Computed values

- monoclinic W<sub>2</sub>O<sub>5</sub> in C2/c, -1% (001) biaxial strain: AM05 density of states within about 0.4 eV of the Fermi level 0.302 states/eV per atom, energy relative to the unstrained cell 2.365 meV/atom, mean in-plane stress, positive in tension -3.261 GPa